Computed values

| Formula | Space group | Theory | Result | lab value |
|---|---|---|---|---|
| D019 Ti3Ga | P63/mmc | r2SCAN meta-GGA | a 5.685 Å; c-axis length 4.617 Å; calculated density 5.483 g/cm^3; mean NN distance 2.778 Å; minimum atomic pair distance r_min 2.768 Å | a = 5.76 Å (D0_19 (Ni3Sn type)) |
| CoPtNi | Imm2 | GGA-PBEsol | a 2.621 Å; cell parameter along the b axis 3.570 Å; c-axis length 7.760 Å; calculated density 14.30 g/cm^3; mean NN distance 2.530 Å; minimum atomic pair distance r_min 2.525 Å | - |